First-principles data

Within PBEsol, MgGa2SiN4 (space group I-42m) is found to have a formation enthalpy of -0.9 eV/atom.

HfBeTl (space group Cmcm) was studied in r2SCAN+rVV10, where its formation enthalpy equals -0.1 eV/atom.

Within HSE06, olivine-type CaMgGeO4 is found to have a formation enthalpy of -2.5 eV/atom.

Within r2SCAN, Ta3Mo2Os (space group P-3m1) is found to have a formation enthalpy of -0.4 eV/atom.